Computed values

CsCo2AsBr8 (R-3) by r2SCAN+U+rVV10 => conduction-band density-of-states effective mass 14 m₀, NC (300 K) 1.3e+21 cm⁻³, energy difference from the first conduction band to the next with the same spin 0.13 eV, mh* 8.5 m₀, valence-band density-of-states effective mass 12 m₀, valence band effective density of states Nv at 300 K 1e+21 cm⁻³
Fr2VTeSe2 (C2/m, monoclinic) by r2SCAN+rVV10 => volume per atom 40.4 Å^3/atom